DFT results

compound; case; method; remark; result
CH3 adsorbed on Mo(110) already carrying 1.7 C6H6 adsorbates per square nanometre; cell cross-section 1.75 nm^2; r2SCAN+rVV10//rev-vdW-DF2; the same calculation in rev-vdW-DF2 missed its lab check on clean surfaces; adsorbate binding energy (negative = attractive) -2.57 eV
Si3H8 adsorbed on Si-terminated C54-TiSi2(111) precovered with 4.4 CH3CH(CH3)O per nm²; 1.36 nm² cell; RPBE//rev-vdW-DF2; "the same calculation in rev-vdW-DF2 missed its lab check on clean surfaces; the surface itself rearranges; the layer rearranges into a lower form than its reference; an adsorbed state may be short-lived; it may split as it lands; the search may have missed a lower arrangement of the layer"; adsorbate binding energy (negative = attractive) 0.19 eV
Si2H6 adsorbed on Si-terminated NbSi2(10-12) precovered with 16.9 Nb per nm²; 1.53 nm² cell; RPBE//rev-vdW-DF2; "the same calculation in rev-vdW-DF2 missed its lab check on clean surfaces; the surface itself rearranges; the layer rearranges into a lower form than its reference; an adsorbed state may be short-lived; it may split as it lands; the layer has a lower arrangement that the search missed; the layer is metastable"; adsorbate binding energy (negative = attractive) -2.04 eV
AlH2(hfac) adsorbed on Al/Cu-terminated η2-CuAl(001) (axes b < c < a); hfac: hexafluoroacetylacetonate; optB88-vdW//rev-vdW-DF2; the same calculation in rev-vdW-DF2 missed its lab check; "adsorbate binding energy (negative = attractive) -3.60 eV; ΔE_form, energy zero set by solid Al and H2O, CH4, HF and H2 gases 4.71 eV"